DFT results

formula & space group & system & method & remark & result \\
\hline
4H-silicon carbide & - & silicon-site platinum, 4H polytype, charge +1, spin 1/2, on the hexagonal site of Si, about Cs symmetry, nucleus: Si with 4 C at 1.87 to 1.90 Å, 3.14 Å from the atom with the most spin & r2SCAN on HSE06 geometries & - & local spin population from Voronoi analysis 0.016 electrons \\
amorphous gallium zinc oxide with an atomic Ga:Zn ratio of 5:1 & - & O atom (bonded to 3 Ga; 3.81 Å from the defect) at interstitial H (charge -1; as H on metal; nearest metals Ga at 1.7 Å, Ga at 1.9 Å, Ga at 2.7 Å, Ga at 3.3 Å and Ga at 3.4 Å) & LAK on r2SCAN geometries & such values missed their lab check; a learned potential made the glass; usually not the lowest form at this charge & C_Q(¹⁷O) 5.45 MHz \\
elementary step CH$_{3}$CH* → CH$_{2}$CH* + H* at the Hf/N-terminated (100) surface of HfN & - & - & r2SCAN+rVV10//rev-vdW-DF2 & not checked against measurements & energy of reaction with all species adsorbed separately -0.28 eV \\
hexagonal ruthenium & P6$_{3}$/mmc, hexagonal & cleavage through a sheet of Pd on Ru sites in the (0001) plane, 3.95 Pd atoms/nm² (1 per 4 primitive surface cells), charge-neutral supercell, cleaved between atomic layers 2.13 Å apart & r²SCAN & - & normal traction T$_{n}$ at rigid opening δ = 2.2 Å 6.69 GPa \\
reaction RhCp(CO)2* → Rh(CO)2* + (Cp)* on Rh(211) precovered with 7.3 CO per nm² & - & 1.78 nm² surface supercell & harmonic transition-state theory on rev-vdW-DF2 & this method missed its lab check on clean surfaces' barriers; the barrier may be too high, as the path starts above the reactants' lowest state; may be too fast, as any rise to the separated fragments isn't counted & log10 of the forward rate constant in s⁻¹ at 200 °C 3.4; log10 of the forward rate constant in s⁻¹ at 300 °C 4.9; log10 of the forward rate constant in s⁻¹ at 400 °C 6.0; log₁₀ of the reaction probability per gas-surface collision at 300 °C, without blocking by the layer 0.0 \\
a-Al$_{2}$SiO$_{5}$ & - & reaction Al-O + HBr → Al-Br + H-O of one molecule with one Al-O bond, at one 1.92 Å bond selected for low transition-state and product energies, attacked Al coordinated by 5 O, leaving O by 3 Al, Al–O–Al angles of 124° and 127° to the breaking bond & rev-vdW-DF2 on r2SCAN+rVV10 geometries & not checked against measurements; a learned potential made the glass; the search is unsure in glasses with a metal & relative energy ΔE of the reactant complex (free gas + empty glass = 0) -0.53 eV \\
quartz (silica) & P3$_{2}$21, trigonal & oxygen-site tellurium, charge +1, spin 1/2, about C1 symmetry, nucleus: O with 2 Si at 1.61 to 1.62 Å, 2.97 Å from the atom with the most spin & r2SCAN on HSE06 geometries & - & e²qQ/h for ¹⁷O -5.32 MHz; local spin population from Voronoi analysis 0.016 electrons \\
SiHBr$_{3}$* → SiBr$_{3}$* + H* on Si-terminated ZrSi$_{2}$(021) (c < a < b) & - & - & harmonic transition-state theory on r2SCAN+rVV10//rev-vdW-DF2 & the same calculation in rev-vdW-DF2 missed its lab check on barriers & log10 of the forward rate constant in s⁻¹ at 200 °C 11.1; log10 of the forward rate constant in s⁻¹ at 300 °C 11.4; log10 of the forward rate constant in s⁻¹ at 400 °C 11.5; 300 °C reverse rate constant per site at unit coverages, log10(k/s⁻¹) -1.8; log10 of the reaction probability per incident gas molecule at 300 °C -1.4 \\